Computed values

Crystal  Case  Theory  Remark  Result
atomic H adsorbate on the NiSi (010) facet terminated by both Ni and Si  axes b < a < c, the most weakly bound atom of an adsorbed layer of 10.4 H atoms/nm² (6 per cell), with the others left on the surface, most stable site  rev-vdW-DF2  -  height of the hydrogen atom over the uppermost atoms of the pristine surface 0.84 Å; nearest-neighbor H–Ni distance 1.62 Å; distance between H and its nearest H neighbour in the adsorbed layer 2.62 Å; H Bader charge -0.18 e
H in place of one Ru atom 0.7 Å below the Ru(10-10) surface  H sits at the side of the vacancy, whose formation is included  rev-vdW-DF2  -  height of the hydrogen atom over the uppermost atoms of the pristine surface 1.05 Å; deviation of the hydrogen atom from the regular lattice position 2.34 Å; nearest-neighbor H–Ru distance 1.81 Å; H Bader charge -0.26 e; maximum displacement of the host atoms 0.06 Å
H penetration TS at TiSi(210) (Si/Ti-terminated)  axes b < c < a, the most weakly bound atom of an adsorbed layer of 10.3 H atoms/nm² (10 per cell), with the others left on the surface, between its most stable site on the surface and that up to 2.15 Å deep  rev-vdW-DF2  the saddle leads to a state with another adatom moved  height of the hydrogen atom over the uppermost atoms of the pristine surface -0.41 Å; nearest-neighbor H–Si distance 1.63 Å; nearest-neighbor H–Ti distance 1.81 Å; distance between H and its nearest H neighbour in the adsorbed layer 2.31 Å; H Bader charge -0.75 e